PrPtIn (space group P-62m), (10-11) surface
functional: r2SCAN
surface formation energy: 1.17 J/m^2

Tl3BSe2S(10-2) slab (space group P2_1/m)
functional: r2SCAN+rVV10
surface formation energy: 0.29 J/m^2

CaSc2S4 (calcium scandium sulfide) (space group Pnma), (101) slab
functional: r2SCAN
surface formation energy: 0.78 J/m^2

Mn10Ge3Si3(0001) slab (space group P-62m)
functional: r2SCAN
surface formation energy: 1.41 J/m^2

Ti-Co compound Ti3Co5 (space group Cmmm), (221) slab
functional: r2SCAN
surface formation energy: 2.35 J/m^2

Tm-Sc-In compound TmScIn (space group P6_3/mmc), (10-13) slab
functional: r2SCAN
surface formation energy: 1.27 J/m^2

ZnCo2O4 (zinc cobalt oxide) (space group Fd-3m), (100) slab, NSP calculation
functional: r2SCAN+U
surface formation energy: 2.04 J/m^2

HfSnO4 (hafnium tin oxide) (space group Pmma), (102) slab
functional: r2SCAN
surface formation energy: 1.48 J/m^2